Simulation summary

a-InGaZnO₄ at a low density of 4.75 g/cm³, O atom (bonded to 3 In and 1 Zn; to 3 In without the defect; 2.59 Å from the defect) at an O vacancy holding one H (charge -1; as H on metal; the missing O was bonded to 2 In and 1 Ga; nearest metals Ga at 1.8 Å, In at 2.2 Å, Zn at 2.7 Å, Ga at 3.0 Å and In at 3.2 Å) by LAK on r2SCAN geometries (remark: such values missed their lab check; a learned potential made the glass; it may ionize in a larger cell; metals trap two of the electrons, and in HSE06 such forms are almost never as stable as charge +1) => C_Q(¹⁷O) -3.94 MHz